Simulation summary

r2SCAN predicts that tetragonal P42/nmc ZrO<sub>2</sub> with Sc and Nb substituting 6.25% and 6.25% of the cations, respectively (stress-free, one quasi-random Zr28Sc2Nb2O64 cell) (remark: not checked against measurements) has a tr(ε<sub>∞</sub>)/3 of 5.11.

PBE0-D4//rev-vdW-DF2 predicts that solid Sn(C6H11S)4 (C6H11S has SMILES [S-]C1CCCCC1) (molecular crystal, space group P42/n, 2 formula units per primitive cell) (remark: the same calculation in rev-vdW-DF2 missed its lab check on differences between like compounds) has a static sublimation energy without vibrational contributions of 155.0 kJ/mol, a sublimation enthalpy ΔH<sub>sub</sub> at 298 K of 153.4 kJ/mol and a DFT-D4 dispersion term in the electronic sublimation energy of 181.2 kJ/mol.

transition-state theory on HSE06-D3(BJ)//r²SCAN+rVV10 gives the etch step H2O2(g) → H2O (near the surface, with no covalent bond to it) + O (on its neighbour Si and the site's own Si), with the surface's Si-Si (the named bond) parted (the first reaction of H2O2 near the Si-Si back bond of (*Si)3SiH) on Si(111), with one H on each top Si atom (1.15 nm² cell) (remark: r2SCAN+rVV10 missed its lab check on barriers; a structure isn't fully relaxed; another bond may react more easily) a log10 of the rate per empty site in s⁻¹ for gas-phase reactant at 1 Torr crossing the barrier at 25 °C of -18.2, a log10 of the rate per empty site in s⁻¹ for gas-phase reactant at 1 Torr crossing the barrier at 250 °C of -9.3, a log10 of the rate per empty site in s⁻¹ for gas-phase reactant at 1 Torr crossing the barrier at 600 °C of -4.4 and a log10 of the rate coefficient in s⁻¹ for crossing the activation barrier from the adsorbed state, 25 °C of -10.5.

harmonic transition-state theory on r²SCAN+rVV10//rev-vdW-DF2 predicts that the reaction NH2NH* → NH2N* + H* on Hf/N-terminated HfN(100) (remark: the same calculation in rev-vdW-DF2 missed its lab check on barriers; the program warned about an electronic state) has a base-10 logarithm of the forward reaction rate constant in s⁻¹ at 200 °C of -5.2, a base-10 logarithm of the forward reaction rate constant in s⁻¹ at 300 °C of -2.2, a base-10 logarithm of the forward reaction rate constant in s⁻¹ at 400 °C of 0.0 and a log10(k<sub>rev</sub>/s⁻¹) at 300 °C, per site at unit coverages of 0.1.

r²SCAN molecular dynamics predicts that one impact of a neutral 25 eV H atom on adsorbate-free monoclinic HfO<sub>2</sub>(-111) (incident along the normal, aimed at a point 0.1 Å from the highest Hf atom, on a line that passes 1.69 Å from O at the top and 0.10 Å from Hf 0.9 Å below the top, slab at 0 K) (remark: not checked against measurements; one trajectory, not a mean) has a final kinetic energy of the scattered H atom of 24.43 eV, a ratio of outgoing to incoming kinetic energy for scattered hydrogen of 97.7 %, a polar exit angle θ<sub>f</sub> of scattered H, measured from the normal of 19 degrees and an angular deflection of the scattered hydrogen from its initial direction of 161 degrees.

PBEsol on r²SCAN+rVV10 geometries predicts that a shorted capacitor of tetragonal (P4mm) PbTiO3 (001) between Pt(001) electrodes (16 cation planes thick, ending in TiO2 below and PbO above, fcc Pt strained to fit the film, abrupt single-domain model, polarized away from the top interface) (remark: not checked against measurements; a band edge is near the Fermi level in r2SCAN+rVV10, so carriers may spill into the film) has an electric field across the film thickness (negative when opposing the polarisation) of -3.4 MV/cm.

transition-state theory on r²SCAN+rVV10 gives the reaction Hf(NMe2)4 → C8H23HfN4* + H* (by C-H scission; Hf(NMe2)4 = tetrakis(dimethylamido)hafnium) at a full inhibitor layer of aniline (bound by aniline → C6H6N* + H*; 4.5 per nm²), less one molecule per cell, on bare C54-TiSi2(001) (1.57 nm² cell, gas at 10 Pa) (remark: not checked against measurements; assumes that the H is carried off; other bonds change too; the inhibitors move aside, over an unknown barrier; the slab has a lower form; with estimated vibrations) a log10 of the net rate per site in s⁻¹ at 150 °C, for this reaction in the absence of competing ones of -21.6, a log10 of the net rate per site in s⁻¹ at 250 °C, for this reaction in the absence of competing ones of -18.9 and a log10 of the net rate per site in s⁻¹ at 350 °C, for this reaction in the absence of competing ones of -17.0.

r²SCAN+rVV10 predicts that a bilayer of α-In2Se3 (fourfold side down) in AbBcA BaAcB stacking (sites lettered from the bottom, anions in capitals) (remark: not checked against measurements; rough, as the gap is nearly or fully closed; a layer's own planes slip at some shifts, so it may keep its form only by symmetry) has an electrostatic potential offset between vacuum plateaus (top minus bottom) of -2493.0 mV and a Δn<sub>e</sub> transferred from the lower to the upper layer of -5.15 ×10¹² cm⁻².

r²SCAN+rVV10 predicts that XeF<sub>2</sub> on fluorinated wurtzite ZnO(10-10) with 11.9 F/nm² (coverage 0.75 per nm², intact) (remark: the surface is metastable, as it has a lower form; at best metastable, as a reacted form is lower in r2SCAN+rVV10) has an adsorbate net charge from Bader analysis of 0.03 e and an adsorption-induced vacuum level shift of -0.42 eV.

PBEsol gives Y<sub>5</sub>Ni<sub>2</sub>Bi [I4/mcm] (r2SCAN structure) an average Fermi velocity of 2.07 ×10⁵ m/s.

PBEsol predicts that rutile-type TiO<sub>2</sub> with 1 Al and 1 Ta substituted on the Ti sublattice per 8-formula-unit cell (lowest arrangement found, (101) film clamped to the lattice of MoO2, space group P1) (remark: not checked against measurements; for one orientation of the dopants) has a frequency of the lowest optical mode at Γ in the 24-atom cell without LO-TO splitting of 39 cm⁻¹ and an ω<sub>max</sub>(Γ) (optical modes, 24-atom cell, no LO-TO splitting) of 798 cm⁻¹.

r²SCAN ΔSCF on r²SCAN+rVV10 geometries predicts that a Cl atom (bonded to 3 Mo of the surface; one of 2 alike) of reacted Cl2 (split into 2 × Cl (on Mo)) on O(2×1)/Mo(110) with threefold-hollow adsorption at θ_O = 0.5 (coverage 0.89 per nm²) (remark: other products may be lower) has an E<sub>B</sub>(Cl 2p3/2) (E<sub>F</sub> = 0, calibrated to one experimental line) of 198.92 eV.